r2SCAN+D4 predicts that Ta2BSe2 (P-3m1) has a net spin moment of 0.00 μB/atom.
r2SCAN+rVV10 predicts that WK₂Cl₆ (I4/mmm, #139) has a net spin moment of 0.00 μB/atom.
r2SCAN+rVV10 gives La2ThBe3Si3 (I41md) a net spin moment of 0.09 μB/atom.
DFT (r2SCAN) predicts that Pd₂LaP₂ (I4/mmm, #139) has a net spin moment of 0.00 μB/atom.
r2SCAN+rVV10 predicts that NbSe2Br2 (C2/m) has a net spin moment of 0.00 μB/atom.
DFT (r2SCAN) predicts that Ti₂CH₃ (P3̄m1, #164) has a net spin moment of 0.00 μB/atom.
r2SCAN+rVV10 predicts that InSeF (C2/m, #12) has a net spin moment of 0.00 μB/atom.
DFT (r2SCAN) gives CdAuHo (P6̄2m, #189) (remark: 4f moments left out) a net spin moment of 0.00 μB/atom.
DFT (r2SCAN) gives ZrTiGa (P63/mmc) a net spin moment of 0.00 μB/atom.
DFT (r2SCAN) predicts that L21 SnNi₂Mg has a net spin moment of 0.00 μB/atom.
DFT (r2SCAN) predicts that TaScSr₂O₆ (I4/m, #87) has a net spin moment of 0.00 μB/atom.
hybrid DFT (HSE06) predicts that HgSrO₂ (R3̄m, #166) has a net spin moment of 0.00 μB/atom.
DFT (r2SCAN) predicts that Cu₂YGe₂ (I4/mmm, #139) has a net spin moment of 0.00 μB/atom.
hybrid DFT (HSE06) gives AuBaHSe (R3m, #160) a net spin moment of 0.00 μB/atom.
DFT (r2SCAN) predicts that Os₉Ru₃B₁₄H₂ (P3m1, #156) has a net spin moment of 0.00 μB/atom.
r2SCAN+rVV10 predicts that CaSiP₂ (Fdd2, #43) has a net spin moment of 0.00 μB/atom.